First-principles data

When As1 In2 S6 Sb1 Se2 (P1, #1) is calculated with PBEsol (remark: doubtful), the hole effective mass (harmonic mean over directions) is 1.094 m₀.
We ran PBEsol on As1 Li2 S4 Tl1 (I-42m, #121) (remark: doubtful) and found that its hole effective mass (harmonic mean over directions) is 0.697 m₀.
When Al2 In2 Se3 Te1 (Pm, #6) is calculated with r2SCAN+D3(BJ), the hole effective mass (harmonic mean over directions) is 0.376 m₀, the Voigt–Reuss–Hill shear modulus is 15.43 GPa, the VRH-averaged elastic modulus E is 38.48 GPa and the polycrystalline Poisson's ratio ν (Hill average) is 0.246.
When a sheet of ScPS4 (P-1) (2 layers) is calculated with r2SCAN+D3(BJ), the hole effective mass (harmonic mean over directions) is 1.673 m₀.